Calculated properties

compound & system & functional & remark & result \\
\hline
anatase (titania) & Na substituting for Ti & DD-RSH-CAM & this charge state isn't settled & dNN(Na–O) at q = +3 1.99 angstrom; Na off-site displacement, q = +3 0.49 angstrom; dNN(Na–O) at q = 0 2.03 angstrom; Na off-site displacement, q = 0 0.20 angstrom; dNN(Na–O) at q = -2 2.13 angstrom; Na off-site displacement, q = -2 0.06 angstrom \\
interstitial Ru in organosilicate glass (SiCOH) with a CH3/Si ratio of 2/3 & q = -1, midgap Fermi level, mean over the most stable site in each supercell & PBEsol on r2SCAN geometries & not checked against measurements; the glass is a bond-switching model & solution energy relative to bulk Ru 6.11 eV; E_sol vs. isolated Ru atom -1.66 eV \\